DFT results

crystal, space group, theory, formation energy [eV per atom]
KNaOs2O6, Imma, DFT-r2SCAN, -1.40
3R-NiAgO2, R-3m, r²SCAN+U, -0.76
barium copper oxide (Ba3CuO5), I4/mcm, DFT-r2SCAN, -2.08
intermetallic Eu2RhIr, Amm2, DFT-PBE, -0.38
calcium yttrium tantalum oxide (Ca2YTaO6), R3, DFT-r2SCAN, -3.46
CuYAsH, P3m1, DFT-PBE, -0.77
TiWNi2B2, Pmn21, DFT-r2SCAN, -0.59
NaLiAu2S4, C2/m, DFT-HSE06, -0.53
Pb5O4Te, P21/m, DFT-PBE, -0.93
cobalt oxide (CoO2), P-3m1, DFT-PBE, -0.87
Sr7S2Br10, Pm, DFT-r2SCAN, -2.36
PaNH2, Fm-3m, DFT-r2SCAN, -0.58